DFT results

gas-phase reaction MoOF4 + SiH(OSiH3)3 → MoO(Si(OSiH3)3)F3 + HF, second reactant: a molecular model of a hydride; surface modeled: silica
functional: PBE0-D3(BJ)//ωB97X-D3(BJ)
remark: not checked against measurements
molar reaction enthalpy ΔrH at T = 298 K: 80.3 kJ mol⁻¹

gaseous GeH2I2, name: diiodogermane
functional: ωB97M-V//ωB97X-D3(BJ)
iodine 5p content of the orbital containing the added electron in the relaxed negative ion: 45 %
germanium 4p content of the orbital containing the added electron in the relaxed negative ion: 29 %
germanium 4s content of the orbital containing the added electron in the relaxed negative ion: 18 %
hydrogen 1s content of the orbital containing the added electron in the relaxed negative ion: 4 %
rms radius of the added electron's orbital at the anion equilibrium geometry: 2.6 Å

reaction SiCH₃* + H* → CH₄* + Si* on Si-terminated NbSi₂(101̄2)
functional: rev-vdW-DF2
remark: not checked against measurements
ΔrE for separately adsorbed species: 0.63 eV

GaN (wurtzite), B content 8.33% of cation sites, (0001) film, biaxial strain ε = 0%, one Ga₄₄B₄N₄₈ quasirandom cell, lowest-lying unconstrained +P to −P path found, 48 f.u.
functional: r2SCAN+rVV10
remark: not checked against measurements
polarization switching barrier: 117.4 meV per formula unit